Computed values

Mg8RuPt2 (Immm); r2SCAN; average QTAIM charge of Mg 1.49 e; average QTAIM charge of Ru -4.57 e; average QTAIM charge of Pt -3.68 e
tetragonal GePt$_{3}$Si$_{4}$Y$_{2}$ (P$\bar{4}$m2, No. 115); r2SCAN; principal component of the electric field gradient at the yttrium site -2.57 ×10²¹ V/m²; asymmetry parameter η of the Y EFG tensor 0.78; principal component of the electric field gradient at the germanium site -14.7 ×10²¹ V/m²; asymmetry parameter η of the Ge EFG tensor 0.00; modulus of the germanium nuclear quadrupole coupling e²Qq/h 69.7 MHz; highest-frequency Ge NQR line 11.6 MHz
Sc4Ni3Al16 (P4/mmm); r2SCAN; R(450 nm) 57 %; R(550 nm) 58 %; R(633 nm) 54 %; R(650 nm) 54 %
tetragonal FeGa$_{8}$Ho$_{2}$ (P4/mmm, No. 123); r2SCAN; atomic volume 17.7 Å³/atom